Computed values

r2SCAN+rVV10 predicts that C17H13ClN4O (#2) has a nearest neighbours (H–O) of 0.97 Å, a nearest neighbours (H–N) of 1.03 Å, a nearest neighbours (C–H) of 1.08 Å, a nearest neighbours (C–N) of 1.16 Å, a nearest neighbours (C–C) of 1.37 Å and a nearest neighbours (C–Cl) of 1.74 Å. DFT (r2SCAN) predicts that C2RhSr (#38) has a nearest neighbours (C–C) of 1.34 Å, a nearest neighbours (Rh–C) of 2.02 Å and a nearest neighbours (Sr–C) of 2.89 Å. DFT (r2SCAN) gives Ti2NbFe (P4/mmm) a nearest neighbours (Ti–Fe) of 2.56 Å and a nearest neighbours (Ti–Nb) of 2.90 Å. r2SCAN+rVV10 predicts that CeLa4P5 (#87) has a nearest neighbours (Ce–P) of 2.96 Å and a nearest neighbours (La–P) of 3.00 Å. r2SCAN+rVV10 gives BaGa2S6Sn (#15) a nearest neighbours (Ga–S) of 2.23 Å, a nearest neighbours (Sn–S) of 2.52 Å and a nearest neighbours (Ba–S) of 3.14 Å. DFT (r2SCAN) predicts that CuPSn (#187) has a nearest neighbours (Cu–P) of 2.27 Å and a nearest neighbours (Cu–Sn) of 3.10 Å. r2SCAN+rVV10 gives ordered BaSe0.5S0.5 (#59) a nearest neighbours (Ba–S) of 3.19 Å and a nearest neighbours (Ba–Se) of 3.25 Å. DFT (r2SCAN) gives HfNbTi2 (#123) a nearest neighbours (Ti–Nb) of 2.82 Å and a nearest neighbours (Hf–Ti) of 3.02 Å. DFT (r2SCAN) predicts that Co6MoV (#187) has a nearest neighbours (Co–Co) of 2.44 Å, a nearest neighbours (V–Co) of 2.50 Å and a nearest neighbours (Mo–Co) of 2.51 Å. DFT (r2SCAN) predicts that B4TbW (#55) has a nearest neighbours (B–B) of 1.76 Å, a nearest neighbours (W–B) of 2.37 Å and a nearest neighbours (Tb–B) of 2.68 Å. r2SCAN+rVV10 gives Cs3I6InRb2 (#12) a nearest neighbours (In–I) of 3.54 Å, a nearest neighbours (Rb–I) of 3.64 Å and a nearest neighbours (Cs–I) of 3.79 Å. DFT (r2SCAN) predicts that CrRh5Sc6 (#71) has a nearest neighbours (Sc–Rh) of 2.77 Å and a nearest neighbours (Sc–Cr) of 2.83 Å.